Calculated properties

Crystal  Symmetry  Case  Method  Remark  Result
monoclinic Cl2 Co2 O3 Te1  P2_1/m, No. 11  -  r2SCAN+rVV10  -  largest spin moment on one atom 2.591 μB
rhombohedral Ti1 W3  R-3m, No. 166  substitutional rhenium impurity at the tungsten site, 1 in every 24 substituted  r2SCAN  -  density of states within about 0.4 eV of the Fermi level 0.762 states/eV per atom
hexagonal Ga1 Hf1 Ru1(10-10) surface  P-62m, No. 189  film 12.1 angstroms in thickness  r2SCAN  -  density of states within about 0.2 eV of the Fermi level 0.550 states/eV per atom
monoclinic Cu3 Pd2 Y2(100) surface  C2/m, No. 12  film 13.3 angstroms in thickness  r2SCAN  -  mean distance to the nearest neighbour 2.600 Å; distance between the film's outermost nuclei 11.44 Å; shortest distance between two atoms 2.448 Å
orthorhombic Pt2 Se2 Y7(010) surface  Imm2, No. 44  film 7.5 angstroms in thickness  HSE12  -  calculated band gap 0.00 eV
orthorhombic Mo3 Nb2 Ta1(110) surface  Amm2, No. 38  film 7.8 angstroms in thickness  r2SCAN  -  work function 3.84 eV
CaMgCu  P31m  neutral Ca interstitial, 27-atom cell, from the pure elements  MS1  doubtful: it includes the strain energy of another functional's geometry  defect formation energy 2.79 eV
Na2UO3  C2/m  (010) surface, 5.1 Å film  PBEsol  -  surface energy 1.18 J/m2
trigonal Al6 Cu3 Mn1(11-20) surface  P3m1, No. 156  film 8.2 angstroms in thickness  r2SCAN  doubtful  spin polarisation near the Fermi level -35.77 %
tetragonal Br5 Cs2 Ni1  I4mm, No. 107  -  PET-OMat-S (machine-learned potential)  -  volume 39.6 Å³/atom
trigonal Ag1 Pd1 S4 V2  P-3m1, No. 164  neutral antisite palladium on the silver sublattice, periodic cell with 32 atoms  r2SCAN  -  density of states within about 0.4 eV of the Fermi level 0.476 states/eV per atom
AlGeTe3  Cmc21  sheet, 2 layers  r2SCAN+rVV10  -  mean distance to the nearest neighbour 2.658 Å; height between the outermost atoms 18.96 Å; mean spacing of the layers 10.91 Å